Compound & Symmetry & System & Method & Result \\
\hline
orthorhombic RuCo$_{2}$NiSi$_{8}$ & Pmmm & +1.5% biaxial strain in the (001) plane, other dimensions held & PBEsol & electronic density of states near the Fermi level (within about 0.4 eV) 0.370 states/eV per atom; avg. in-plane stress (+ = tension) 5.646 GPa \\
tetragonal BaLaCuBO$_{5}$ & P4bm & +4.5% shear strain between [001] and [100] & PBEsol & electronic density of states near the Fermi level (within about 0.4 eV) 0.102 states/eV per atom; energy relative to the unstrained structure 3.493 meV per atom; shear stress 1.955 GPa \\
tetragonal LaCu$_{4}$Al$_{8}$ & I4/mmm & - & PBE & electronic density of states near the Fermi level (within about 0.4 eV) 0.299 states/eV per atom \\
trigonal ZrNb$_{4}$VN$_{6}$ & P3m1 & at 12 GPa & r2SCAN & electronic density of states near the Fermi level (within about 0.4 eV) 0.490 states/eV per atom \\
In5GaSb6 & C2/m & +3.6% shear strain between [010] and [001] & PBEsol+D3 & electronic density of states near the Fermi level (within about 0.4 eV) 0.539 states/eV per atom \\
trigonal Zr$_{3}$WMo$_{2}$N$_{6}$ & P3m1 & at 20 GPa & r2SCAN & electronic density of states near the Fermi level (within about 0.4 eV) 0.394 states/eV per atom \\
trigonal VTa$_{2}$C$_{3}$ & P$\bar{3}$m1 & - & r2SCAN & electronic density of states near the Fermi level (within about 0.4 eV) 0.384 states/eV per atom \\
NbVN2 & P-6 & +1.5% biaxial strain in the (0001) plane & r2SCAN & electronic density of states near the Fermi level (within about 0.4 eV) 0.157 states/eV per atom; energy relative to the unstrained structure 10.10 meV per atom; avg. in-plane stress (+ = tension) 10.96 GPa \\
monoclinic ordered Ta$_{0.25}$Nb$_{0.75}$Se$_{2}$ & P2/m & +1% biaxial strain in the (100) plane & PBE & electronic density of states near the Fermi level (within about 0.4 eV) 0.646 states/eV per atom \\
hexagonal W$_{2}$TaReS$_{8}$ & P$\bar{6}$m2 & +2% uniaxial strain along [11-20], other dimensions held & PBE+D3(BJ) & electronic density of states near the Fermi level (within about 0.4 eV) 0.354 states/eV per atom; near-E$_{F}$ spin polarization 10.68 %; maximum atom-resolved spin moment 0.355 Bohr magnetons; energy relative to the unstrained structure 4.085 meV per atom; uniaxial stress (+ tensile, − compressive) 3.542 GPa \\
Ti3AlC2 & P63/mmc & - & optB88-vdW & electronic density of states near the Fermi level (within about 0.4 eV) 0.332 states/eV per atom \\
hexagonal HfMoN$_{2}$ & P$\bar{6}$ & +3% uniaxial strain along [0001] & WC & electronic density of states near the Fermi level (within about 0.4 eV) 0.212 states/eV per atom; energy relative to the unstrained structure 16.39 meV per atom; uniaxial stress (+ tensile, − compressive) 14.72 GPa \\